Simulation summary

A P interstitial defect (P_i) in aluminum arsenide was studied in HSE (remark: the guest may have taken a host atom's site), where its nearest-neighbour P–As distance, charge state +1 equals 2.31 Å.